DFT results

Q: What does WC give for orthorhombic TaWO₄ in Cmmm (ε_biax = +2% in the (001) plane)?
A: The DOS within ~0.2 eV of EF is 0.431 states/eV per atom.

Q: What does vdW-DF-cx give for CdHgPBr in Pmm2 (at 4 GPa)?
A: The me* is 0.15 m_0.

Task: estimate the HSE result for hexagonal NaNbSeS in P-6m2 (remark: doubtful: the step to a band edge, which was taken from another method's bands, may not hold here).
Answer: theoretical energy gap 1.1 eV

Q: What does PET-OMat-S (machine-learned potential) give for cubic Hf₄CN₃ in Pm-3m?
A: The Hill-averaged shear modulus GH is 158.3 GPa, the E_VRH is 392.9 GPa, the C11 is 530.6 GPa, the C12 is 113.8 GPa, the C44 is 131.6 GPa and the Voigt-Reuss-Hill Poisson ratio ν_VRH is 0.241.